DFT results

At the MACE-MPA-0 (machine-learned potential) level, BiSbO2Se (space group Cmmm) shows a formation enthalpy of -1.04 eV/atom.